First-principles data

Task: estimate the GGA-PBEsol result for AuAgRh2Hf8 (#139) (-1% isotropic strain within the (110) plane) (remark: without LO-TO splitting).
Answer: top optical phonon 179 cm-1